DFT results

* Li<sub>3</sub>YSb<sub>2</sub> (P-3m1): r²SCAN formation energy -0.98 eV/atom
* Hg2CrO5 (C2/m): r²SCAN+U formation energy -1.06 eV/atom
* Cs<sub>2</sub>Rh<sub>3</sub>Pb<sub>5</sub> (R-3m): GGA-PBE formation energy -0.12 eV/atom
* α-alumina: r²SCAN+rVV10 formation energy -3.37 eV/atom [expt.: formation enthalpy -1675.7 kJ/mol (α)]
* KSc<sub>4</sub>Ru<sub>2</sub>Te (Cmcm): GGA-PBE formation energy -0.68 eV/atom
* CsY2CuO4 (P-6m2): r²SCAN+rVV10 formation energy -2.79 eV/atom
* NaCu<sub>3</sub>Ge<sub>2</sub>O<sub>6</sub> (C2/m): r²SCAN formation energy -1.35 eV/atom
* Sr<sub>2</sub>BiCoO<sub>6</sub> (P2<sub>1</sub>/c): r²SCAN+U formation energy -2.01 eV/atom